{"compound": "N6Sr", "space_group": "No. 11", "method": "optB88-vdW", "remark": "doubtful: it includes the strain energy of another functional's geometry", "E_form [eV per atom]": -0.28, "lab value": "N6Sr (Fddd): formation enthalpy 1.7 kcal/mol"}
{"compound": "NiPbBr6", "space_group": "R-3", "method": "r2SCAN meta-GGA", "E_form [eV per atom]": -0.64}